Q: What does DD-r2SCANH give for SrCaZn2Cl8 (space group I-4)?
A: The calculated band gap is 7.53 eV.

Q: What does mBEEF give for tetragonal Pd2Hf (space group I4/mmm)?
A: The calculated band gap is 0.00 eV.

Task: estimate the HSE result for rhombohedral Zn6S3Se2Te (space group R3m) (+4.5% shear strain between [0001] and [1-100]).
Answer: calculated band gap 1.24 eV

Q: What does HSE give for LuFeGe2 (space group Cmcm)?
A: The calculated band gap is 0.00 eV.

Task: estimate the r2SCAN50 result for KGaBiH (space group P3m1) (remark: doubtful).
Answer: calculated band gap 2.55 eV

Task: estimate the HSE result for tetragonal BiNiPbF (space group P4/nmm) (-0.75% uniaxial strain along [001]).
Answer: calculated band gap 0.00 eV

Task: estimate the DFT-LDA result for CrB-type MnB (+1.6% biaxial strain in the (010) plane).
Answer: calculated band gap 0.00 eV
When unstrained MnB (Pnma) is measured, the band gap is 0 eV (a metal, no gap).

Q: What does GGA-PBEsol give for Y2Pt4ZnGa3 (space group P-4m2) (-1.2% uniaxial strain along [110])?
A: The calculated band gap is 0.00 eV.